HfZr₄C₂N₃ [R3̄m], ε_[0001] = +1.2%, uniaxial
functional: PBE
cell parameter a: 3.269 Å
lattice parameter c: 40.60 Å
crystal density: 8.081 g cm⁻³
average distance from each atom to its closest neighbor: 2.299 Å
smallest first-neighbour distance of carbon: 2.308 Å
longest C bond length in the first coordination shell: 2.310 Å